First-principles data

[PET-OMat-S (machine-learned potential)] SrAl6 (space group P4/mmm): formation energy per atom = -0.06 eV per atom
[SevenNet-0 (machine-learned potential)] hexagonal intermetallic La5Zn3 (space group P63/mcm): formation energy per atom = -0.22 eV per atom
[rev-vdW-DF2] monoclinic Ti2Pt2Se5Te3 (space group Pm): formation energy per atom = -0.64 eV per atom
[LAK] trigonal intermetallic NiAuAgIn2 (space group P3m1) (remark: doubtful: it includes the strain energy of another functional's geometry): formation energy per atom = 0.01 eV per atom
[GGA-PBEsol] rhombohedral Bi2Sn3P6 (bismuth tin phosphide) (space group R3m): formation energy per atom = 0.03 eV per atom
[rVV10] trigonal WTa2S2Se2Te2 (space group P3m1): formation energy per atom = -0.52 eV per atom
[r²SCAN] Cs4Rb2SbP (space group P-6m2): formation energy per atom = -0.40 eV per atom
[rMS-RPBEl] monoclinic Ti2SiMoC4 (space group C2/m) (remark: doubtful: it includes the strain energy of another functional's geometry): formation energy per atom = -0.24 eV per atom
[GGA-PBEsol] tetragonal SrRh2SiGe (space group I4mm): formation energy per atom = -0.89 eV per atom
[SevenNet-l3i5 (machine-learned potential)] Ti3CrN2 (space group Imma): formation energy per atom = -1.10 eV per atom
[GGA-PBEsol] VCrGaC (space group P3m1), P3m1 order with 17% unlike pairs: formation energy per atom = -0.40 eV per atom
[MACE-MPA-0 (machine-learned potential)] monoclinic intermetallic Rh4CuNiAl6 (space group C2/m): formation energy per atom = -0.88 eV per atom
[GGA-PBEsol] monoclinic V2Cr2C3 (vanadium chromium carbide) (space group C2/m): formation energy per atom = -0.37 eV per atom
[r²SCAN] tetragonal Ga2Te3 (gallium telluride) (space group I41md): formation energy per atom = -0.40 eV per atom; vs observed: Ga2Te3 (F-43m): formation enthalpy -199 kJ/mol (298 K, calorimetry)
[HSE] Ta3NbAl12 (space group Im-3m) (remark: doubtful: it includes the strain energy of another functional's geometry): formation energy per atom = -0.22 eV per atom
[LAK] tetragonal intermetallic Rh6IrPt (space group P4/mmm) (remark: doubtful: it includes the strain energy of another functional's geometry): formation energy per atom = -0.01 eV per atom
[MS1] orthorhombic Ca4MgTe4S (space group Immm) (remark: doubtful: it includes the strain energy of another functional's geometry): formation energy per atom = -1.63 eV per atom
[DFT-LDA] CaOsFeP2 (space group I-4m2): formation energy per atom = -0.86 eV per atom
[PET-OMat-S (machine-learned potential)] Y2Mn3NiSi4 (space group P-4m2): formation energy per atom = -0.69 eV per atom
[r2SCAN+D4] C38H52N2Te2 (space group P-1) (remark: doubtful: it includes the strain energy of another functional's geometry): formation energy per atom = -0.11 eV per atom
[GGA-PBEsol] tetragonal ScCuNiGe2 (scandium copper nickel germanide) (space group I-4m2): formation energy per atom = -0.53 eV per atom
[r²SCAN] tetragonal intermetallic ScPd2Ga7 (space group I4/mmm): formation energy per atom = -0.50 eV per atom
[DFT-LDA] orthorhombic Cs3AuGe4 (cesium gold germanide) (space group Pmmn) (remark: doubtful: it includes the strain energy of another functional's geometry): formation energy per atom = -0.30 eV per atom
[MACE-MPA-0 (machine-learned potential)] rhombohedral InGaMgO4 (indium gallium magnesium oxide) (space group R3m): formation energy per atom = -2.15 eV per atom
[optPBE-vdW] rhombohedral intermetallic PdCuSn6 (space group R-3) (remark: doubtful: it includes the strain energy of another functional's geometry): formation energy per atom = -0.03 eV per atom
[r²SCAN] Ta3Ru3AgAl (space group Pmm2): formation energy per atom = -0.07 eV per atom
[HSE] CuZrP2 (space group P4/nmm): formation energy per atom = -0.88 eV per atom
[RPA@r2SCAN] tetragonal intermetallic InMoIr2 (space group P4/mmm): formation energy per atom = -0.25 eV per atom
[LAK] cubic Sr6TaS8 (strontium tantalum sulfide) (space group Fm-3m) (remark: doubtful: it includes the strain energy of another functional's geometry): formation energy per atom = -2.15 eV per atom
[MS2] tetragonal intermetallic Ir4CoAl5 (space group P4/mmm) (remark: doubtful: it includes the strain energy of another functional's geometry): formation energy per atom = -0.91 eV per atom
[r2SCAN+rVV10] Pt5SnP (space group P4/mmm): formation energy per atom = -0.42 eV per atom
[BEEF-vdW] V5NiGe4 (space group Pm) (remark: doubtful: it includes the strain energy of another functional's geometry): formation energy per atom = -0.07 eV per atom